Computed values

At the r2SCAN level, NbW4Mo [C2/m] (+3% uniaxial strain along [010], other dimensions held) shows a calculated electronic band gap of 0.00 eV. At the PBEsol level, Ga2AlAs2P [Cm] shows a Vickers hardness (empirical model) of 6.565 GPa, a longitudinal wave velocity of the polycrystalline aggregate of 5.495 km/s, a polycrystalline transverse sound velocity of 3.143 km/s and a Debye temperature from elastic wave velocities of 372.0 K. According to PBEsol, ScCo2Pb [Fm-3m] (remark: without LO-TO splitting) has a maximum zone-center phonon frequency (no LO-TO splitting) of 244 cm^-1. According to LDA, Be8SeO7 [P3m1, trigonal] has a calculated electronic band gap of 4.25 eV. At the r2SCAN+rVV10 level, PtNi2Ge4 [R-3m, rhombohedral] shows a calculated electronic band gap of 0.00 eV. At the r2SCAN level, K2ZrTeO6 [Fm-3m, cubic] shows a lowest zone-center optical phonon frequency (negative if imaginary) of 143.6 cm^-1, a direction-averaged optical dielectric constant of 3.955, an orientationally averaged refractive index in the long-wavelength limit of 1.989 and a refractive index difference ne − no of 0.000. According to r2SCAN, Ba3HfZrTiO9 [P3m1] has a crystal density of 6.900 g/cm3, an average nearest-neighbor distance of 2.203 angstrom, a unit-cell edge length a of 5.829 angstrom, a unit-cell edge length c of 7.145 angstrom, an average bond length from Zr to its 6 closest atoms of 2.103 angstrom and an average bond length from Ti to its 6 closest atoms of 1.993 angstrom. At the MN15-L level, Ta2Au [Fmmm, orthorhombic] shows a DOS within ~0.4 eV of EF of 0.629 states/eV per atom.